Task: estimate the r²SCAN+rVV10 on rev-vdW-DF2 geometries result for an ordered monolayer of the phosphonic acid C4H11O3P (R-PO(OH)2 → RPO3H* + H*, R = butyl, H* on a surface anion) on clean monoclinic HfO2(001) (remark: this kind of calculation missed its lab check; at one density or more, includes a rearrangement of the surface; at one density or more, protons moved, so the layer isn't quite the equation's product).
Answer: surface density that minimises the energy per molecule, of the two values 2.53 and 3.79 2.53 molecules/nm²

Q: What does BEEF-vdW on rev-vdW-DF2 geometries give for an ordered monolayer of the phosphonic acid C12H27O3P (R-PO(OH)2 → RPO3H* + ½ H2, R = dodecyl) on unmodified copper (100) (remark: this kind of calculation missed its lab check; at one density or more, a proton has passed between the heads, so the equation gives their average form)?
A: The most stable coverage by energy per molecule (among 3.94, 4.51 and 5.26) is 4.51 molecules/nm².

Task: estimate the r²SCAN+rVV10 on rev-vdW-DF2 geometries result for an ordered monolayer of the alcohol C18H38O (R-OH → RO* + ½ H2, R = octadecyl) on bare Ru(0001) (remark: this kind of calculation missed its lab check).
Answer: most stable coverage by energy per molecule (among 3.97, 4.54 and 5.29) 4.54 molecules/nm²

Q: What does BEEF-vdW on rev-vdW-DF2 geometries give for an ordered monolayer of the thiol C10H5F17S (R-SH → RS* + H*, R = 1H,1H,2H,2H-perfluorodecyl, H* on a surface anion) on clean anatase TiO2(101) surface (remark: this kind of calculation missed its lab check; at one density or more, protons moved, so the layer isn't quite the equation's product)?
A: The most stable coverage by energy per molecule (among 2.07, 2.58 and 3.45) is 2.58 molecules/nm².

Q: What does r²SCAN+rVV10 on rev-vdW-DF2 geometries give for an ordered monolayer of the carboxylic acid C19H38O2 (R-COOH → RCOO* + ½ H2, R = octadecyl) on unmodified tungsten (110) (remark: this kind of calculation missed its lab check; at one density or more, a carboxylate has bent over, and binds through its carbon too)?
A: The most stable coverage by energy per molecule (among 3.54, 4.04 and 4.72) is 3.54 molecules/nm².

Q: What does optB88-vdW on rev-vdW-DF2 geometries give for an ordered monolayer of the carboxylic acid C9H18O2 (R-COOH → RCOO* + H*, R = octyl, H* on a surface anion) on bare (111) surface of Cu2O (remark: this kind of calculation missed its lab check; a non-stoichiometric surface may be more stable; at one density or more, not every molecule is bonded to the surface; at one density or more, protons moved, so the layer isn't quite the equation's product; at one density or more, includes a rearrangement of the surface)?
A: The surface density that minimises the energy per molecule, of the two values 3.23 and 4.84 is 3.23 molecules/nm².